{"compound": "a single Ni adatom on Cu(100) under 1.5% of biaxial tension", "method": "r²SCAN+rVV10", "adatom–Cu bond length (shortest) at the lowest-barrier diffusion transition state [Å]": 2.27, "adatom height at the transition state of the easiest hop, relative to the clean surface's outermost atom [Å]": 1.75, "Bader charge at the transition state of the lowest-barrier hop [e]": 0.07, "abs(μ_spin) on the adatom (Hirshfeld, easiest-hop saddle) [μ_B]": 1.08}
{"compound": "GaN:Be,Zr (4.17 and 4.17 cat%, respectively), layered hexagonal structure with the layers fixed flat", "system": "fully relaxed, single Ga44Be2Zr2N48 SQS", "method": "LDA", "remark": "not checked against measurements", "a-axis length [Å]": 3.276, "c-axis lattice parameter [Å]": 4.692}
{"compound": "hexagonal silicon carbide (SiC)", "space_group": "P6_3mc", "system": "Nb substituting for Si at the 30° Si-core basal Shockley partial, 4H polytype, Burgers vector 1/3⟨1-100⟩, line along ⟨11-20⟩, glide plane (0001), core structure: glide set, with its core atoms paired along the line, one defect per 12.3 Å of line", "method": "r2SCAN", "remark": "not checked against measurements", "core-site defect level (+1/0) above bulk E_v [eV]": 1.42, "(+1/0) transition level above the bulk valence band maximum for the defect in bulk material [eV]": 1.78, "(0/-1) transition level above the bulk valence band maximum for the defect in bulk material [eV]": 2.43}
{"compound": "cubic ScAl", "space_group": "Pm-3m", "system": "vacancy-mediated Na diffusion, replacing aluminum, with an aluminum-site vacancy as its partner", "method": "r2SCAN", "net Bader charge of the Na atom in the transition state [e]": 0.66, "μ(Na) at the transition state [μ_B]": 0, "transition-state relaxation volume [Å^3]": 19.4, "shortest Na–Sc separation in the transition-state geometry [Å]": 2.96, "shortest Na–Al separation in the transition-state geometry [Å]": 3.17}
{"compound": "gaseous InF3(py)", "system": "name: trifluoro(pyridine)indium", "method": "binary-encounter-Bethe (BEB) theory on G0W0 levels//ωB97X-D3(BJ)", "remark": "not checked against measurements", "incident electron energy at maximum ionization cross section [eV]": 94}
{"compound": "pristine Ru(0001)", "system": "band of the symmetric C-H stretch of CH2 bonded to C and three Ru (one mode per cell) at the reacting site before the step ZnEt* → Zn* + Et* (earlier: ZnEt2 dissociates at its bond to Et), supercell cross-section 1.0 nm²", "method": "r²SCAN+rVV10", "d_avg of the bonds involved in the stretching mode [Å]": 1.155, "Cartesian spring constant between the bonded atoms along the internuclear axis [eV/Å²]": 16.9}
{"compound": "amorphous In-Ga-Zn oxide (In:Ga:Zn = 1:3:2)", "system": "O atom (neighbours Ga at 1.93 Å (which has 5 O), In at 2.11 Å (5 O), Ga at 2.15 Å (5 O); 2.47 Å from the defect) at an O vacancy with one H 4.2 Å away (charge 0; as H on metal; the missing O was bonded to 2 In and 1 Ga; the metals nearest to the vacant site are Ga at 1.9 Å, Zn at 1.9 Å, Zn at 2.3 Å, In at 3.1 Å and Ga at 3.8 Å)", "method": "HSE06 on r²SCAN geometries", "remark": "not checked against measurements; a learned potential made the glass; this form is never the stable one in HSE06", "¹⁷O isotropic hyperfine coupling constant [MHz]": -25.5, "principal ¹⁷O HFCC (smallest in magnitude) [MHz]": -20.4, "intermediate-magnitude principal value of the ¹⁷O hyperfine tensor [MHz]": -20.7, "largest-magnitude principal value of the ¹⁷O hyperfine tensor [MHz]": -35.6}
{"compound": "wurtzite zinc oxide", "space_group": "P6_3mc", "system": "complex of substitutional S on the O site and substitutional Ag on the Zn site (S_O–Ag_Zn), lowest-energy structure taken separately for each charge", "method": "r2SCAN", "remark": "its two charges lie on unlike sites or axes; one charge would lose its carrier to a band; not checked against measurements", "(3+/0) thermodynamic transition level above the valence band edge [eV]": -0.28, "pressure coefficient of the (+3/0) transition level relative to the valence band maximum [meV/GPa]": -24, "pressure coefficient of the energy separation from the (+3/0) level up to the CBM [meV/GPa]": 34}
{"compound": "α-Al2O3(0001), initially bare, with O replaced by 2 F at 2.9 per nm²", "system": "recoil ejection of F from the surface, PKA: F with 2 F–Al bonds to the surface, depth from topmost atom: 0.32 Å, direction: outward normal, cell: 1.37 nm², temperature: 0 K", "method": "r²SCAN molecular dynamics", "remark": "not checked against measurements", "outward kinetic energy of the emitted fluorine atom far from the surface, estimated for a recoil of 11.06 eV [eV]": 1.62}
{"compound": "p-OSG (SiCOH) with 2 CH3 per 3 Si (cell composition Si27C18O45H54)", "system": "reaction Si-O + H2S → Si-SH + H-O of one molecule with one Si-O bond, pre-reactive complex, one typical scissile bond (1.63 Å), attack at Si bearing 3 O and 1 C, leaving-group O attached to 2 Si, angle at O of 143°", "method": "r²SCAN+rVV10", "remark": "the glass is a bond-switching model", "Bader atomic charge Q of the attacked silicon centre [e]": 3.15, "Bader charge on the leaving O atom [e]": -1.65, "Bader charge on the S atom of the molecule [e]": 0.01, "Bader charge of the transferred hydrogen [e]": 0.02}
{"compound": "amorphous ternary oxide containing gallium and zinc in a mole ratio of 1 to 5", "system": "O atom (bonded to 4 Zn; 2.97 Å from the defect) at an O vacancy holding one H (charge -1; as H on metal; the missing O was bonded to 4 Zn; nearest metals Zn at 1.6 Å, Zn at 1.7 Å, Zn at 1.7 Å, Zn at 2.2 Å and Zn at 3.5 Å)", "method": "LAK on r²SCAN geometries", "remark": "such values missed their lab check; a learned potential made the glass; metals trap two of the electrons, and in HSE06 such forms are almost never as stable as charge +1", "C_Q (e²qQ/h) of ¹⁷O [MHz]": -1.74}
{"compound": "added oxygen atom in amorphous Ti35Si22N43", "system": "in one cell, at the most stable site, with nearby atoms Si 1.63, Ti 2.02, Ti 2.14 Å away, without zero-point energy", "method": "r2SCAN", "remark": "not checked against measurements; a most stable site has a host atom moved to another place, and a lower one may have been missed; a learned potential made the glass", "solution energy E_s per dissolved atom at the energetically preferred site, from O2 gas (spin S = 1) [eV]": -4.55}